Calculated properties

Within HSE06 on r2SCAN geometries, an In atom (neighbours O at 2.08, 2.09, 2.23, 2.28, 2.30 and 2.38 Å; nearest metal In at 3.03 Å; 4.56 Å from the defect) at an O vacancy (charge +1; the missing O was bonded to 2 In and 1 Ga; nearest metals Ga at 1.9 Å, In at 2.7 Å, Ga at 3.0 Å, Ga at 3.2 Å and In at 3.2 Å) in amorphous indium-gallium oxide (1:2 In:Ga) (remark: not checked against measurements; a learned potential made the glass; it may ionize in a larger cell; this method's Ga and In couplings were 30 to 70% too small in two measured radicals; the isotropic part lacks core polarization; this form is never the stable one in HSE06) is found to have an a_iso(¹¹⁵In) of 75.5 MHz, a principal value of A(¹¹⁵In) with the smallest magnitude of 74.7 MHz, a ¹¹⁵In HFCC (intermediate-magnitude principal component) of 75.0 MHz and an A_max(¹¹⁵In) (hyperfine principal value of largest magnitude) of 76.7 MHz.

Within RPBE//r2SCAN+rVV10, the reaction O-H* + MoO2Br2 → O-MoOBr2(OH)* on O-covered TiN(111) (1 ML O in the sites the next N layer would occupy), 1/3 of the O carrying H (0.93 nm² cell) (remark: not checked against measurements) is found to have a ΔE, separated reactants → adsorbed products of -0.05 eV.

interstitial O in amorphous In-Ga-Zn oxide (In:Ga:Zn = 10:1:1) (at a site where it rests at charge 0 as a peroxide ion, with O bonded to In at 2.18 Å, In at 2.26 Å, and O bonded to In at 2.16 Å, In at 2.22 Å) was studied in HSE06 (relaxed in HSE06) (remark: a learned potential made the glass; not checked against measurements, and a related check on crystals missed; one site in one model), where its defect correlation energy U_eff equals -0.66 eV.

A Ga atom (bonded to 4 O; 3.71 Å from the defect) at an O vacancy (charge 0; the missing O was bonded to 1 In and 3 Zn; nearest metals In at 1.4 Å, Zn at 1.7 Å, Zn at 2.1 Å, Zn at 2.4 Å and Ga at 3.7 Å) in melt-quenched amorphous InGaZnO₄ (quench rate 270 K/ps) was studied in HSE06 on r2SCAN geometries (remark: such values missed their lab check; a learned potential made the glass; the sign means little, as η is near 1), where its gallium-71 quadrupolar coupling C_Q equals 12.0 MHz.

The reaction CHO2* + H2 → HCOOH + H* at a full inhibitor layer of HCOOH (bound by HCOOH + OH* → CHO2* + H2O; 4.5 per nm²) on non-crystalline Al₂O₃ with 7.2 surface OH groups per square nanometer (1.11 nm² cell, gas at 10 Pa) was studied in transition-state theory on HSE06-D3(BJ)//r2SCAN+rVV10 (remark: r2SCAN+rVV10 missed its lab check on layers' densities and losses; one patch of a glass that a learned potential made; the loss may only thin the layer; the slab has a lower form), where its log10 of net reaction events per site per second at 150 °C, disregarding competing reactions equals -17.4, its log10 of net reaction events per site per second at 250 °C, disregarding competing reactions equals -12.6, its log10 of net reaction events per site per second at 350 °C, disregarding competing reactions equals -9.4 and its log10 of net reaction events per site per second at 450 °C, disregarding competing reactions equals -7.2.

the gas-phase dissociative ionization e⁻ + Mo(CO)3(PMe3) → Mo(CO)3 + PMe3⁺ + 2 e⁻ was studied in B2GP-PLYP-D3(BJ)//ωB97X-D3(BJ) (remark: not checked against measurements), where its minimum energy thermochemically required for the reaction at 0 K equals 9.68 eV.

Within LAK, Pt₂Te₃ [R3̄m] (r2SCAN structure) (remark: without dispersion, so weakly bound layers or chains may lie too far apart) is found to have a ρ₀λ product along a (constant mean free path approximation) of 23.9 ×10⁻¹⁶ Ω m², a ρλ along the c axis at constant λ of 93.8 ×10⁻¹⁶ Ω m² and a resistivity-mean free path product ρλ in the constant-λ approximation (from the orientationally averaged conductivity) of 31.9 ×10⁻¹⁶ Ω m².

An O atom (in CO; bonded to C) of reacted Ni(CO)4 (split into C3NiO3 (on Al and Ni) and CO (on Ni)) on clean NiAl(110) (coverage 1.08 per nm²) was studied in r2SCAN ΔSCF on r2SCAN+rVV10 geometries (remark: its lab check passed, but had no case like this; other products may be lower), where its O 1s core-level binding energy relative to EF (calibrated against one experimental peak) equals 532.38 eV.

the gas-phase dissociative ionization e⁻ + FeH2(CO)2 → FeH2(CO) + CO⁺ + 2 e⁻ was studied in PBE0-D3(BJ)//ωB97X-D3(BJ) (remark: not checked against measurements; a ground state's spin is unsure), where its minimum energy thermochemically required for the reaction at 0 K equals 15.53 eV.

Within DFT-PBEsol, Ti₃SiC₂ [P6₃/mmc] is found to have an a-axis length of 3.0419 angstrom and a unit-cell edge length c of 17.5829 angstrom. Measurements on Ti3SiC2 (P63/mmc) find a = 3.06, c = 17.69 Å.

an interstitial O2 molecule in amorphous In-Ga-Zn oxide (In:Ga:Zn = 3:1:1) (at a site beside a void where it rests at charge 0 as a triplet O2 molecule, with O bonded to no metal, and O bonded to In at 2.61 Å) was studied in DFT-HSE06 (remark: a learned potential made the glass; not checked against measurements, and a related check on crystals missed; one site in one model), where its (0/2-) defect level below the bottom of the conduction band equals 0.12 eV, its (0/1-) defect level below the bottom of the conduction band equals 0.38 eV and its (1-/2-) defect level below the bottom of the conduction band equals -0.14 eV.

the gas-phase dissociation MoOCl⁺ → MoO + Cl⁺ was studied in ωB97M-V//ωB97X-D3(BJ) (remark: not checked against measurements), where its dissociation energy at 0 K equals 9.46 eV.

Within DFT-HSE06, a C atom (bonded to 3 Si at 1.78 to 1.79 Å; 0.0 Å from the defect's centre; 0.8 Å into the 4H-SiC from the interface at the C face (000-1) of 4H-SiC) at a C dangling bond (backed by three Si) (charge -1; 0.8 Å into the 4H-SiC from the interface at the C face (000-1) of 4H-SiC) in a stack of 4H-SiC/SiO₂ heterostructure formed on the polar faces (remark: one small model of the interface) is found to have a q_IAO(C) in the ground state of -1.20 e.

The jump of one solute Sn atom into a neighboring Ag vacancy in Ag [Fm3̄m] (2.9 Å jump with fractional vector 0, 0.5, 0.5) was studied in DFT-r2SCAN (remark: not checked against measurements), where its energy barrier Eb equals 0.46 eV.

Within DFT-r2SCAN, a Ga atom (bonded to 4 O; 2.87 Å from the defect) at interstitial H (charge +1; as a hydroxyl; nearest metals Ga at 2.4 Å, Zn at 2.5 Å, Ga at 2.5 Å, Ga at 2.8 Å and In at 2.9 Å) in a-InGaZnO (In:Ga:Zn = 2:2:1) (remark: such values missed their lab check; a learned potential made the glass; includes a lasting rearrangement of the glass) is found to have a gallium-71 quadrupolar coupling C_Q of 10.9 MHz and a quadrupolar asymmetry of 0.75.

Within scalar-relativistic LDA, an isolated pair of neutral B and Mn atoms (lowest electronic state found, relative to the separate atoms) (remark: not checked against measurements) is found to have a potential energy of interaction with the atoms 0.1 Å apart of 9051.3 eV, a potential energy of interaction with the atoms 0.125 Å apart of 6333.8 eV, a potential energy of interaction with the atoms 0.15 Å apart of 4645.0 eV, a potential energy of interaction with the atoms 0.2 Å apart of 2696.6 eV, a potential energy of interaction with the atoms 0.25 Å apart of 1668.1 eV and a potential energy of interaction with the atoms 0.3 Å apart of 1087.8 eV.

The etch step (*CH2)(*O)2SiF + HF(g) + H2O(g) → (*CH2)(*O)SiF2 + *OH + H2O(g) (HF breaking the Si-O back bond, with H2O as the proton's relay; CH2 in place of one of the site's O neighbours) on α-cristobalite SiO2(101) with 4.9 single silanols per nm² (1.63 nm² cell) was studied in r2SCAN+rVV10 (remark: this method missed its lab check on barriers; a better way to the gas may need less), where its maximum energy increase from any state to any later state along the reaction path, counting desorption equals 1.44 eV.

the aqueous conversion of [TiO(CHO2)(OH)(H2O)3] (distorted octahedral, singlet, ligand bound by 1 carboxyl O) to [Ti(CH2O2)(OH)4] (trigonal bipyramidal, singlet, ligand bound by 1 carboxyl O, protonated at carboxyl O) (balanced by liquid water; ligand, in any protonation state: formate) was studied in PBE0-D3(BJ)/SMD//B3LYP-D4 with no outer waters (remark: not checked against measurements), where its standard Gibbs energy difference (products − reactants) at 25 °C equals -4.0 kJ mol⁻¹.

Within DFT-r2SCAN, a defect pair of a Hf vacancy defect and H in an interstitial position (Vac_{Hf}–Hᵢ) in HfSiO₄ [I4₁/amd] (in its lowest form at each charge) (remark: not checked against measurements) is found to have a min eig(Pij), elastic dipole tensor, q = -1, EF − E_VBM = 0 (positive for expansion) of -2.3 eV, a middle of the three eigenvalues of the elastic dipole P, charge state q = -1, Fermi level pinned at the VBM, P > 0 for expansion of 8.8 eV and a maximum eigenvalue of the elastic dipole tensor Pij for q = -1 and EF = E_VBM (positive = expansive) of 13.4 eV.

single Y atom on free-standing monolayer 1H-MoS₂ with one S of the top layer substituted by O was studied in HSE06+rVV10 on r2SCAN+rVV10 geometries (remark: not checked against measurements), where its top-to-bottom penetration barrier (Eb) from the as-landed adsorbed state equals 4.40 eV and its permeation barrier through the sheet from the lower side, relative to the adsorption site where the atom lands equals 2.82 eV.

Within transition-state theory with Eckart tunneling on r2SCAN-D4//ωB97X-D3(BJ), the gas-phase silylation Ru(Me-amd)2(CO)2 + Si2H6 → Ru(Me-amd)(SiH3)(CO)2 + SiH3N(C(CH3)(NCH3))(CH3) (Me-amd: N,N'-dimethylacetamidinate) (remark: not checked against measurements) is found to have a common logarithm of the high-pressure limiting rate coefficient in cm³ molecule⁻¹ s⁻¹ at 100 °C of -31.2, a common logarithm of the high-pressure limiting rate coefficient in cm³ molecule⁻¹ s⁻¹ at 200 °C of -28.0, a common logarithm of the high-pressure limiting rate coefficient in cm³ molecule⁻¹ s⁻¹ at 300 °C of -25.9 and a common logarithm of the high-pressure limiting rate coefficient in cm³ molecule⁻¹ s⁻¹ at 400 °C of -24.4.

the non-symmetric 104° grain boundary on (2 3̄ 5)_1/(1̄ 0 1̄)_2 in NiSi of the MnP type was studied in LAK + Landauer transport (remark: the same calculation in r2SCAN missed its lab check on pure metals' clean boundaries; may depend on the cell's size; may not be converged), where its resistance–area product (RA) equals 2.01 fΩ m², its average reflection probability R for electrons incident from the (2 3̄ 5) grain equals 52.8 %, its average reflection probability R for electrons incident from the (1̄ 0 1̄) grain equals 56.1 % and its Landauer conductance per unit cross-sectional area equals 0.2710 ×10¹⁵ S/m².

the gas-phase dissociative electron attachment e⁻ + ZnCl(OPh) → Zn(OPh)⁻ + Cl was studied in ωB97M-V//ωB97X-D3(BJ) (remark: not checked against measurements), where its minimum energy thermochemically required for the reaction at 0 K equals 2.17 eV.

Within ωB97M-V/SMD//B3LYP-D4, the aqueous oxidation of the Ge-Ge bond of GeH(GeH3)(SiH3)-GeH3 (a cluster model of SiGe) by H2O2 (3 further explicit waters, etchant at 1 mol/L, one-step oxidation) (remark: this method missed its lab check; the change with temperature is unreliable; B3LYP-D4 and ωB97M-V disagree, so the saddle may be misplaced; probably too high, as this functional overestimates saddles with a long O-O bond; ωB97M-V's barriers for Ge and SiGe are far above those from measured etch rates) is found to have an effective activation Gibbs energy at 80 °C (maximum rise above the lowest preceding minimum, reactants included) of 193.3 kJ mol⁻¹ and a log10 of the pseudo-first-order Eyring rate constant per bond in s⁻¹ at 80 °C and 1 mol/L etchant of -15.7.